Q: What does r2SCAN give for the (110) surface of Li3Cl2I in I4/mmm (8.2 Å film) (remark: doubtful)?
A: The electron affinity χ is 1.07 eV.

Task: estimate the PBEsol result for the (11-20) surface of Ge5Si2C in P3m1, trigonal (9.4 Å film).
Answer: ionization energy 4.82 eV

Task: estimate the RPBE result for the (0001) surface of 4H-Au (4.8 Å film) (remark: doubtful).
Answer: average DOS within approximately ±0.2 eV of the Fermi level 0.304 states/eV per atom

Task: estimate the PBE0@PBE result for the (010) surface of NbTaO5 in Cm, monoclinic (7.7 Å film).
Answer: electron affinity χ 3.05 eV

Task: estimate the PBE result for the (010) surface of YSc2N3 in Immm (9.4 Å film).
Answer: ionization energy 3.33 eV

Q: What does LDA give for Ga incorporated on the Si sublattice (Ga_Si) in WSiC2 in R3m, rhombohedral (1 in 7)?
A: The average DOS within approximately ±0.4 eV of the Fermi level is 0.372 states/eV per atom.

Task: estimate the r2SCAN+D3(BJ) result for the (11-20) surface of LiSbO3 in R-3, rhombohedral (5.2 Å film).
Answer: surface formation energy 1.28 J/m2

Q: What does PBEsol give for a neutral Ga-on-Sc antisite (site 2 of 4) in GaSc2N3 in P3m1 (36-atom cell)?
A: The theoretical largest Eg near the Fermi energy is 1.932 eV and the theoretical electronic gap between occupied and empty levels is 1.932 eV.

Task: estimate the r2SCAN+D3(BJ)-ATM result for Cd5SSe4 in Imm2.
Answer: theoretical VBM–CBM gap 1.09 eV

Q: What does PBEsol give for InZn7S8 in P3m1, trigonal (middle pair) (remark: doubtful: the moment doesn't fit the electron count, so bands are partly filled on this k-mesh)?
A: The total magnetization of the cell is 1.071 μ_B and the maximum local spin moment is 0.108 μ_B.

Q: What does SCAN give for ordered Ge0.25Si0.75O2 in C2, monoclinic?
A: The directionally averaged hole effective mass (harmonic mean) is 2.414 m_0.

Task: estimate the PBEsol result for CaSnO3 in R-3.
Answer: ΔHf -2.36 eV/atom

Q: What does PBEsol give for the (100) surface of WTiO5 in Pmn2_1, orthorhombic (3.8 Å film)?
A: The electron affinity χ is 4.25 eV.

Q: What does PBE give for Na substituting for Li in LiF2H in R-3m (1 in 16)?
A: The lattice constant a is 3.077 Å, the lattice constant c is 13.30 Å, the average distance from the impurity site to the 6 nearest atoms is 2.254 Å and the per-atom volume change ΔV/V0 is 2.597 %.

Task: estimate the RPBE result for a neutral Ag vacancy in TiAgAl2 in P4/mmm (32-atom cell).
Answer: average DOS within approximately ±0.4 eV of the Fermi level 0.532 states/eV per atom

Task: estimate the r2SCAN result for a neutral vacancy on the N sublattice (V_N) in Ti4C3N in R-3m, rhombohedral (32-atom cell).
Answer: average DOS within approximately ±0.4 eV of the Fermi level 0.221 states/eV per atom

Q: What does PBE give for NaBiS2 in Fdd2?
A: The lattice constant a is 8.130 Å, the cell length b is 11.80 Å, the lattice constant c is 8.157 Å, the D_calc is 5.027 g/cc, the average nearest-neighbor distance is 2.720 Å and the closest atom–atom distance is 2.668 Å.

Q: What does PBE+D3 give for the (111) surface of Al3Ag in Pm-3m (11.6 Å film)?
A: The theoretical VBM–CBM gap is 0.00 eV.

Task: estimate the PET-OMAD-S (machine-learned potential) result for SnRbCsI6 in F-43m, cubic (remark: doubtful: the cell and its end members may not have kept one structure).
Answer: excess enthalpy over a mechanical mixture of Fm-3m Cs2SnI6 and Fm-3m Rb2SnI6 0.290 meV per atom

Q: What does PBE give for a (111) film of Fe3Pt (about 9 Å thick, with Mn for the outermost Fe) (remark: doubtful)?
A: The magnetic moment per atom is 2.52 Bohr magnetons per atom.

Q: What does rigid-ion Morse (force field) give for LiNbO3-type ZnGeO3?
A: The volume is 9.4 Å³ per atom.

Q: What does PBE+D3(BJ) give for an atomically thin sheet of InS in P6_3/mmc, hexagonal (4 layers)?
A: The energy of cleavage is 0.30 J/m2.

Q: What does rVV10 give for the (11-20) surface of SnSi3 in R3m (12.2 Å film, hydrogen-capped)?
A: The ionization energy is 4.70 eV.

Task: estimate the MACE-MPA-0 (machine-learned potential) result for the (11-20) surface of TiNbCN in R3m (7.7 Å film).
Answer: surface formation energy 2.50 J/m2